| formula | space group | method | compression modulus [GPa] |
|---|---|---|---|
| GaAgFe | P4/nmm, no. 129 | r2SCAN meta-GGA | 118 |
| Ba2SrV2O8 | R3m | r2SCAN meta-GGA | 82 |